{"formula": "SrLa3MgAlO8", "sg": "Amm2", "xc": "r2SCAN meta-GGA", "11 component of the elastic stiffness tensor in Voigt notation [GPa]": 275, "12 component of the elastic stiffness tensor in Voigt notation [GPa]": 79.8, "13 component of the elastic stiffness tensor in Voigt notation [GPa]": 110, "22 component of the elastic stiffness tensor in Voigt notation [GPa]": 265, "23 component of the elastic stiffness tensor in Voigt notation [GPa]": 101, "33 component of the elastic stiffness tensor in Voigt notation [GPa]": 263}
{"formula": "NdNiSn", "sg": "Pnma", "xc": "r2SCAN meta-GGA", "energy below which phonons contribute half of the electrical resistivity at 77 K [meV]": 10}
{"formula": "RbTbS2", "sg": "R-3m", "case": "p-type transport", "xc": "HSE06 hybrid DFT", "largest ratio of power factor to scattering time at room temperature [×10¹⁰ W/(m K² s)]": 11, "largest ratio of power factor to scattering time at 600 K [×10¹⁰ W/(m K² s)]": 24, "largest ratio of power factor to scattering time at 900 K [×10¹⁰ W/(m K² s)]": 43}
{"formula": "Sc2Zr3Fe2", "sg": "C2/m", "xc": "r2SCAN meta-GGA", "r.m.s. amplitude of vibration of iron parallel to the a axis at 298 K [Å]": 0.102, "√⟨u_b²⟩ of Fe at 298 K [Å]": 0.086, "r.m.s. amplitude of thermal vibration of Fe along the c-axis at T = 298 K [Å]": 0.096}
{"formula": "Rb2KTl3Cl6", "sg": "C2/m", "xc": "r2SCAN+rVV10", "Rb-projected ⟨ω_ph⟩ [cm⁻¹]": 79, "K-projected ⟨ω_ph⟩ [cm⁻¹]": 114, "Tl-projected ⟨ω_ph⟩ [cm⁻¹]": 42, "Cl-projected ⟨ω_ph⟩ [cm⁻¹]": 113}
{"formula": "WO(P2O7)", "sg": "Pnma", "case": "p-type transport", "xc": "r2SCAN + spin-orbit coupling", "remark": "The holes are so heavy that they may hop rather than move in bands, which the calculation assumes", "S at carrier concentration 1e+18 cm⁻³ and T = 600 K [uV/K]": 764, "S at carrier concentration 1e+19 cm⁻³ and T = 600 K [uV/K]": 565, "S at carrier concentration 1e+20 cm⁻³ and T = 600 K [uV/K]": 367, "S at carrier concentration 1e+21 cm⁻³ and T = 600 K [uV/K]": 170}
{"formula": "Tl2B2Se7", "sg": "C2/c", "case": "for T = 300 K", "xc": "r2SCAN+rVV10", "lattice thermal conductivity (κ_l) along [100] [W/m·K]": 0.62, "LTC along the b-axis [W/m·K]": 0.30, "κ_L,c [W/m·K]": 0.51}
{"formula": "oxide argyrodite Li6O(PO4)Br", "xc": "r2SCAN meta-GGA", "11 component of the elastic stiffness tensor in Voigt notation [GPa]": 110, "12 component of the elastic stiffness tensor in Voigt notation [GPa]": 41.6, "44 component of the elastic stiffness tensor in Voigt notation [GPa]": 38.9}
{"formula": "Pr2ThS5", "sg": "Pnma", "case": "for T = 300 K", "xc": "r2SCAN meta-GGA", "a-axis lattice thermal conductivity of a single 100 nm grain [W/m·K]": 1.4, "lattice thermal conductivity κ_L of an individual 100 nm crystallite along the b axis [W/m·K]": 1.9, "intragranular κ_lat along the c axis (grain size 100 nm) [W/m·K]": 1.7}
{"formula": "ordered CuGa0.5Al0.5Se2", "sg": "I-4", "case": "n-type conduction", "xc": "r2SCAN + spin-orbit coupling", "peak thermoelectric power factor per relaxation time at room temperature for a thermopower magnitude of 100 μV/K or more [×10¹⁰ W/(m K² s)]": 1.4, "peak thermoelectric power factor per relaxation time at 600 K for a thermopower magnitude of 100 μV/K or more [×10¹⁰ W/(m K² s)]": 3.8, "peak thermoelectric power factor per relaxation time at 900 K for a thermopower magnitude of 100 μV/K or more [×10¹⁰ W/(m K² s)]": 10}
{"formula": "Cs2LiScI6", "sg": "P-3m1", "case": "p-type transport", "xc": "HSE06 + spin-orbit coupling", "S at carrier concentration 1e+18 cm⁻³ and T = 600 K [uV/K]": 697, "S at carrier concentration 1e+19 cm⁻³ and T = 600 K [uV/K]": 499, "S at carrier concentration 1e+20 cm⁻³ and T = 600 K [uV/K]": 306, "S at carrier concentration 1e+21 cm⁻³ and T = 600 K [uV/K]": 139}
{"formula": "Al2SnO4F2", "sg": "Pnma", "case": "for T = 300 K", "xc": "r2SCAN meta-GGA", "frequency at which the normalised accumulated lattice thermal conductivity reaches 50% [cm⁻¹]": 70, "frequency at which the normalised accumulated lattice thermal conductivity reaches 90% [cm⁻¹]": 260}